## H transfer from N2H4* to hfac* to form Hhfac* and NH2NH* on the Rh(111) surface, Hhfac: hexafluoroacetylacetone (enol), hfac: hexafluoroacetylacetonate
harmonic transition-state theory on rev-vdW-DF2 results
remark: this method missed its lab check on barriers; the saddle has no imaginary mode on a rigid slab; a lower minimum lies just before the saddle
log10 of the forward rate constant in s⁻¹ at 200 °C, per site at unit coverages: 13.0
log10 of the forward rate constant in s⁻¹ at 300 °C, per site at unit coverages: 12.8
log10 of the forward rate constant in s⁻¹ at 400 °C, per site at unit coverages: 12.6

## the reaction Ru(cymene)(tmm)* + O* → Ru(CH2C(CH)CH2)(cymene)* + OH* on Ru(0001), cymene: p-cymene, tmm: trimethylenemethane
harmonic transition-state theory on r²SCAN+rVV10//rev-vdW-DF2 results
remark: the same calculation in rev-vdW-DF2 missed its lab check on barriers
log10 of the forward rate constant in s⁻¹ at 200 °C, per site at unit coverages: -1.1
log10 of the forward rate constant in s⁻¹ at 300 °C, per site at unit coverages: 1.4
log10 of the forward rate constant in s⁻¹ at 400 °C, per site at unit coverages: 3.2
base-10 logarithm of the per-site reverse rate constant in s⁻¹ at 300 °C and unit coverages: -18.0

## splitting of Mo(CH3)Br3* into co-products MoBr3* and CH3* on the (110) face of molybdenum
harmonic transition-state theory on r²SCAN+rVV10//rev-vdW-DF2 results
remark: the same calculation in rev-vdW-DF2 missed its lab check on barriers; the path may rise further; only an estimate, as no saddle converged; a reactant or product has no intact minimum; further bonds break past the saddle
decadic logarithm of the forward rate coefficient in s⁻¹ at 200 °C: 12.0
decadic logarithm of the forward rate coefficient in s⁻¹ at 300 °C: 12.0
decadic logarithm of the forward rate coefficient in s⁻¹ at 400 °C: 12.1

## F* + Si3H8* → HF* + SiH3SiH2SiH2* on Si-terminated tetragonal MoSi2(112)
harmonic transition-state theory on RPBE//rev-vdW-DF2 results
log10 of the forward rate constant in s⁻¹ at 200 °C, per site at unit coverages: -10.0
log10 of the forward rate constant in s⁻¹ at 300 °C, per site at unit coverages: -6.2
log10 of the forward rate constant in s⁻¹ at 400 °C, per site at unit coverages: -3.5
base-10 logarithm of the per-site reverse rate constant in s⁻¹ at 300 °C and unit coverages: 0.3

## CH2C* dissociation into CH2* and C* on Ir(211)
harmonic transition-state theory on optB88-vdW//rev-vdW-DF2 results
remark: the same calculation in rev-vdW-DF2 missed its lab check on barriers
decadic logarithm of the forward rate coefficient in s⁻¹ at 200 °C: -3.2
decadic logarithm of the forward rate coefficient in s⁻¹ at 300 °C: -0.3
decadic logarithm of the forward rate coefficient in s⁻¹ at 400 °C: 1.8
base-10 logarithm of the per-site reverse rate constant in s⁻¹ at 300 °C and unit coverages: -1.0

## CH3C(CH)NH2(ads) → CH3C(CH)NH(ads) + H(ads) on Si-terminated CoSi2(111)
harmonic transition-state theory on RPBE//rev-vdW-DF2 results
decadic logarithm of the forward rate coefficient in s⁻¹ at 200 °C: 5.0
decadic logarithm of the forward rate coefficient in s⁻¹ at 300 °C: 6.2
decadic logarithm of the forward rate coefficient in s⁻¹ at 400 °C: 7.1
base-10 logarithm of the per-site reverse rate constant in s⁻¹ at 300 °C and unit coverages: 1.0

## loss of one Cl atom from adsorbed SiHCl3 to the Ni/Si-terminated NiSi(111) surface, leaving SiHCl2* and Cl*
harmonic transition-state theory on RPBE//rev-vdW-DF2 results
remark: a lower path, on which other bonds change too, may exist; the reactant is unbound in this method, so this means little
decadic logarithm of the forward rate coefficient in s⁻¹ at 200 °C: 3.2
decadic logarithm of the forward rate coefficient in s⁻¹ at 300 °C: 4.8
decadic logarithm of the forward rate coefficient in s⁻¹ at 400 °C: 6.0

## loss of one F atom from adsorbed CH3F to the N/Ti-terminated TiN(100) surface, leaving CH3* and F*
harmonic transition-state theory on optB88-vdW//rev-vdW-DF2 results
remark: the same calculation in rev-vdW-DF2 missed its lab check on barriers
decadic logarithm of the forward rate coefficient in s⁻¹ at 200 °C: 7.5
decadic logarithm of the forward rate coefficient in s⁻¹ at 300 °C: 8.5
decadic logarithm of the forward rate coefficient in s⁻¹ at 400 °C: 9.2
base-10 logarithm of the per-site reverse rate constant in s⁻¹ at 300 °C and unit coverages: -8.4
log10 of the reaction probability per gas-surface collision at 300 °C: -2.8

## the reaction HI* → H* + I* on Si-terminated MnP-type RhSi(011) (axes b < a < c)
harmonic transition-state theory on r²SCAN+rVV10//rev-vdW-DF2 results
remark: the same calculation in rev-vdW-DF2 missed its lab check on barriers; the saddle is mainly another motion than the bond's breaking
decadic logarithm of the forward rate coefficient in s⁻¹ at 200 °C: 11.0
decadic logarithm of the forward rate coefficient in s⁻¹ at 300 °C: 11.4
decadic logarithm of the forward rate coefficient in s⁻¹ at 400 °C: 11.6
base-10 logarithm of the per-site reverse rate constant in s⁻¹ at 300 °C and unit coverages: 0.3
log10 of the reaction probability per gas-surface collision at 300 °C: -0.1

## the reaction Al(CH3CH(CH2)CH3)I2* → Al(CH3CH(CH2)CH3)I* + I* on Al/Sc-terminated Al3Sc(111)
harmonic transition-state theory on r²SCAN+rVV10//rev-vdW-DF2 results
remark: the same calculation in rev-vdW-DF2 missed its lab check on barriers
decadic logarithm of the forward rate coefficient in s⁻¹ at 200 °C: 11.1
decadic logarithm of the forward rate coefficient in s⁻¹ at 300 °C: 11.3
decadic logarithm of the forward rate coefficient in s⁻¹ at 400 °C: 11.4
base-10 logarithm of the per-site reverse rate constant in s⁻¹ at 300 °C and unit coverages: 9.7
log10 of the reaction probability per gas-surface collision at 300 °C: 0.0

## elementary step CH3CH2CH* → CH3CH2C* + H* over the silicon-terminated (021) facet of C49-phase TiSi2 (axis convention a < c < b)
harmonic transition-state theory on r²SCAN+rVV10//rev-vdW-DF2 results
remark: the same calculation in rev-vdW-DF2 missed its lab check on barriers
decadic logarithm of the forward rate coefficient in s⁻¹ at 200 °C: 6.5
decadic logarithm of the forward rate coefficient in s⁻¹ at 300 °C: 7.7
decadic logarithm of the forward rate coefficient in s⁻¹ at 400 °C: 8.5
base-10 logarithm of the per-site reverse rate constant in s⁻¹ at 300 °C and unit coverages: 2.9